Within PBE, B₂ErNi (space group #62) is found to have an E_form of -0.51 eV per atom.
BeHNaO₅S (space group #14) was studied in r2SCAN+rVV10, where its E_form equals -1.95 eV per atom.
BaMg₂N₂ (space group #164) was studied in r2SCAN, where its E_form equals -0.75 eV per atom.
Within r2SCAN, alpha-NaMnO2 (space group C2/m) is found to have an E_form of -2.07 eV per atom.
Li₃Ni₂O₆Sb (space group #12) was studied in r2SCAN+U, where its E_form equals -1.84 eV per atom.
K₄MgSn₂Zn (space group #51) was studied in r2SCAN, where its E_form equals -0.24 eV per atom.
Within r2SCAN+U, Ni₈O₉ (space group #12) is found to have an E_form of -1.10 eV per atom.
Within PBE, TmCoNi3B4 (space group C2) (no spin) is found to have an E_form of -0.47 eV per atom.
Br₃C₃N₃O₃ (space group #8) was studied in r2SCAN+D4, where its E_form equals -0.23 eV per atom.
Within r2SCAN+rVV10, zinc pyroarsenate (space group #12) is found to have an E_form of -1.52 eV per atom.
Within PBE, Ga₂ILa₂ (space group #194) is found to have an E_form of -0.94 eV per atom.
FHLa₂NiO₄ (space group #40) was studied in r2SCAN+U, where its E_form equals -2.85 eV per atom.
Within r2SCAN, AlCsF₃ (space group #107) is found to have an E_form of -3.05 eV per atom.
Cl₆GdNa₃ (space group #148) was studied in PBE, where its E_form equals -2.05 eV per atom.
Within r2SCAN, O₁₂P₂V₅ (space group #2) is found to have an E_form of -2.53 eV per atom.
Within HSE06, CuNaS (space group #194) is found to have an E_form of -0.80 eV per atom.